formula  case  theory  remark  adsorption-induced change in the spin magnetic moment of the ferromagnetic slab [μB per molecule]
bare Co(0001)  ordered monolayer of the sulfonic acid C18H38O3S (R-SO3H → RSO3* + ½ H2, R = octadecyl), 3.17 molecules per nm², 1 per cell  rev-vdW-DF2  not checked against measurements; uncertain by about 0.2 μB  0.0
bare Ni(111) surface  ordered monolayer of the thiol C2H6S (R-SH → RS* + ½ H2, R = ethyl), 5.5 molecules per nm², 2 per cell  optB88-vdW on rev-vdW-DF2 geometries  not checked against measurements; uncertain by about 0.2 μB  -0.3